Simulation summary

We ran LDA on a two-dimensional SnSe monolayer with the SnS-type lattice (at +1% biaxial strain, in a form that is relaxed from a start with the two planes slid opposite ways, and the metals close together between the chalcogens, on the polar form's lattice) (remark: not checked against measurements) and found that its energy relative to the polar form is 337.98 meV per 4-atom cell.
When a SnS-type SnSiSSe monolayer with Si and Se on top and Sn and S on the bottom (in a form that is relaxed from a start with the two planes slid opposite ways, and the metals close together between the chalcogens, on the polar form's lattice) is calculated with r2SCAN+rVV10 (remark: not checked against measurements; the gap closes away from the polar form, so it's sensitive to the k-mesh), the energy relative to the polar form is -285.60 meV per 4-atom cell.